Calculated properties

formula & symmetry & case & theory & result & experiment \\
\hline
AgLiO$_{2}$ & #14 & - & r²SCAN+rVV10 & net magnetization 0.00 Bohr magnetons per atom & - \\
Li3GaGeO5 & C2/m & - & r2SCAN & ionisation energy of a hydrogen-like donor 42.09 meV; effective Bohr radius of a hydrogenic donor 11.3 Å; ε$_{static}$ (point-charge screening) 15.0 & - \\
Rh$_{2}$LaBaSi$_{2}$ & #51 & - & r²SCAN+rVV10 & cell volume per atom 22.2 A^3/atom & - \\
AgCaSb(011) & #62 & - & PBE & surface energy γ 0.66 J m⁻² & - \\
GaAs: GaAs with 3 As added, in charge state −1, structure d60227 & - & - & PBEsol & energy relative to the initial configuration 0.22 eV & - \\
Ge$_{9}$As & #160 & - & r²SCAN+rVV10 & mass density 5.24 g/cc; energy above the convex hull of competing phases 81 meV atom⁻¹; cohesive energy of the solid 3.89 eV per atom; density of states at the Fermi level 0.16 per eV per atom & - \\
AlSrLi$_{3}$S$_{4}$ & #23 & - & r²SCAN+rVV10 & cell volume per atom 19.2 A^3/atom & - \\
Pb$_{2}$BF$_{7}$ & #8 & - & r²SCAN+rVV10 & formation energy from the elements -2.81 eV per atom & - \\
orthorhombic SnSrO$_{3}$(110) & #62 & - & r2SCAN & surface energy γ 1.34 J m⁻² & - \\
Pt2Ga2Sn & P63/mmc & (0001) surface & learned potential, on a structure that it relaxed and DFT didn't & C adsorption energy from a machine-learned potential (structure relaxed with the same potential) 4.40 eV; ΔE$_{ads}$ of CH$_{3}$ (ML potential for both geometry optimisation and energy) 0.81 eV; ΔE$_{ads}$(C) − ΔE$_{ads}$(CH$_{3}$) (MLIP energies, MLIP-relaxed geometry) 3.59 eV & - \\
ZrSeS(100) & #12 & - & r²SCAN+rVV10 & surface energy γ 0.28 J m⁻² & - \\
orthorhombic BeSiN$_{2}$ & - & - & HSE06 & computed E$_{g}$ (direct) 6.66 eV; mass density 3.26 g/cc; energy above the convex hull of competing phases -141 meV atom⁻¹ & density 3.24 g/cm³ (298 K, X-ray) \\